Simulation summary

When InGaSe2 (Fd-3m) is calculated with HSE06 (remark: doubtful: it includes the strain energy of another functional's geometry), the E − E(P4/mmm ordering) is -24.99 meV per atom.
We ran HSE06 on Mg4La3Sr (I4/mmm) (remark: doubtful: it includes the strain energy of another functional's geometry) and found that its E − E(P4/mmm ordering) is -0.851 meV per atom.
When Cu3AgPd2 (I4/mmm) (ordered I4/mmm structure with 67% unlike-atom pairs) is calculated with HSE06 (remark: doubtful: it includes the strain energy of another functional's geometry), the E − E(P4/mmm ordering) is -10.57 meV per atom.
When Pd2ZrMg (I-4m2) is calculated with HSE06 (remark: doubtful: it includes the strain energy of another functional's geometry), the E − E(P4/mmm ordering) is 21.91 meV per atom.